Computed values

Calculations on the (100) surface of ordered In0.6Ga0.4P (#44) (8.0 Å film) with HSE06 yield an avg. NN distance r_NN of 2.407 Å, a distance between the top and bottom atomic planes of the slab of 6.546 Å and a shortest interatomic distance d_min of 2.327 Å. With r2SCAN, we obtain for the (100) surface of RhAu3Cu4 (C2/m) (8.0 Å film) an avg. NN distance r_NN of 2.569 Å, a distance between the top and bottom atomic planes of the slab of 6.277 Å and a shortest interatomic distance d_min of 2.520 Å.